Within DFT-r2SCAN, the (1 1 0) surface plane of orthorhombic CaB<sub>4</sub>O<sub>7</sub> [Pmn2<sub>1</sub>, #31] (outermost layer BO, subsurface 2 O) is found to have a surface LUMO depth below the bulk conduction band minimum of 0.86 eV and a direction-averaged surface stress (tensile positive) of -1.2 N/m.

The (0 0 1) surface plane of tetragonal Al<sub>2</sub>SiTe [I-42d, #122] (outermost layer a half-occupied layer of Al, subsurface SiTe) was studied in r2SCAN+rVV10, where its surface LUMO depth below the bulk conduction band minimum equals 0.39 eV and its direction-averaged surface stress (tensile positive) equals 0.3 N/m.